Calculated properties

1. bare W(110), reaction [C5H8N]* + Hf(NMe2)4 → NMe2* + [C5H8N]Hf(NMe2)3* (Hf(NMe2)4 = tetrakis(dimethylamido)hafnium) at a full inhibitor layer of pentanenitrile (bound by BuCN → C5H8N* + ½ H2; 2.7 per nm²), 1.48 nm² cell, gas at 10 Pa: transition-state theory on r²SCAN+rVV10 (remark: not checked against measurements; the top may be a constrained point on the way into the layer; with estimated vibrations) log10 A (s⁻¹), reaction from the adsorbed state, 250 °C 8.5, log10 of the first-order rate constant for reaction of the adsorbed species, in s⁻¹, at 250 °C -3.1
2. amorphous HfO2 surface bearing 6.7 OH groups per nm², trimethylindium adsorbed on a full inhibitor layer of aniline (bound by aniline + OH* → C6H6N* + H2O; 4.2 per nm²), less one molecule per cell,, A = 1.19 nm² per cell: HSE06-D3(BJ)//r²SCAN+rVV10 (remark: not checked against measurements; one patch of a glass that a learned potential made) molecular E_ads, negative for exothermic adsorption -0.83 eV
3. α-cristobalite SiO2(101) at a coverage of 4.9 Cl nm⁻², (cyclopentadienyl)tris(dimethylamido)hafnium adsorbed, A = 1.63 nm² per cell: r²SCAN+rVV10 shortest H–Cl distance between the molecule and the surface (H in the molecule, Cl in the surface) 2.81 Å, net molecular charge in the adsorbed state (Bader partitioning) 0.02 e
4. bare TiN(100), reaction [C4H4N]* + MoO2Cl2 → Cl* + [C4H4N]MoO2Cl* at a full inhibitor layer of pyrrole (bound by pyrrole → C4H4N* + ½ H2; 3.9 per nm²), less one molecule per cell,, 1.78 nm² cell, gas at 10 Pa: transition-state theory on r²SCAN+rVV10 (remark: not checked against measurements; from a constrained structure, not a true saddle; no saddle was found; with estimated vibrations) log10(r_fwd / s⁻¹) per site at 400 °C, reverse reaction neglected 4.2
5. bare Pt(111), reaction C2H3O2* → CH3* + CO2 at a full inhibitor layer of acetic acid (bound by AcOH → C2H3O2* + ½ H2; 7.2 per nm²), 1.67 nm² cell: rev-vdW-DF2//r²SCAN+rVV10 (remark: r2SCAN+rVV10 missed its lab check on layers' densities and losses) reaction energy to the adsorbed products 0.23 eV, E_rxn, separated final state 0.43 eV, product desorption energy 0.20 eV
6. clean Ru(0001), reaction [C3H4F3S]* + Hf(NMe2)4 → NMe2* + [C3H4F3S]Hf(NMe2)3 (Hf(NMe2)4 = tetrakis(dimethylamido)hafnium) at a full inhibitor layer of CF3C2H4SH (bound by CF3C2H4SH → C3H4SF3* + ½ H2; 5.7 per nm²), surface cell area 1.57 nm², p = 10 Pa: transition-state theory on r²SCAN+rVV10 (remark: not checked against measurements; a surface atom is drawn up, over an unknown barrier; an inhibitor lifts off the surface, over an unknown barrier; from a constrained structure, not a true saddle; the final products' energy is unknown; with estimated vibrations) log10 of the net turnover frequency in s⁻¹ at 150 °C, neglecting competing reactions -95.8, log10 of the net turnover frequency in s⁻¹ at 250 °C, neglecting competing reactions -78.8, log10 of the net turnover frequency in s⁻¹ at 350 °C, neglecting competing reactions -67.2
7. a-Si3N4 with 4.3 NH2/nm² and 4.3 NH/nm², reaction N-H* + Hf(NMe2)4 → N-Hf(NMe2)3* + HNMe2 (Hf(NMe2)4 = tetrakis(dimethylamido)hafnium) at a full inhibitor layer of pinacolborane (bound by HBpin + H* → BC6H12O2* + H2; 1.7 per nm²), less one molecule per cell,, A = 1.16 nm² per cell: optB88-vdW//r²SCAN+rVV10 (remark: not checked against measurements; its edge-sharing tetrahedra may be unusually reactive; one patch of a glass that a learned potential made; the slab has a lower form) E_TS relative to the separated reactants -1.23 eV, ΔE_TS = E_TS(with inhibitor) − E_TS(without inhibitor), best site on each surface -0.29 eV, reaction energy from the separated reactants to the adsorbed products -1.40 eV, energy of the separated products relative to the separated reactants -0.78 eV
8. clean Cu(111), reaction Ru(tmm)(CO)3 → Ru(CO)3* + tmm* (Ru(tmm)(CO)3 = tricarbonyl(trimethylenemethane)ruthenium) at a full inhibitor layer of butyltrihydroxysilane (bound by Si(nBu)(OH)3 → SiC4H11O3* + ½ H2; 5.4 per nm²), surface cell area 1.48 nm², p = 10 Pa: transition-state theory on rev-vdW-DF2//r²SCAN+rVV10 (remark: not checked against measurements; a surface atom is drawn up, over an unknown barrier; from a constrained structure, not a true saddle; its electronic state is in doubt; the reference layer relaxed to a lower form; with estimated vibrations) log10 of the first-order rate constant for reaction of the adsorbed species, in s⁻¹, at 250 °C -25.1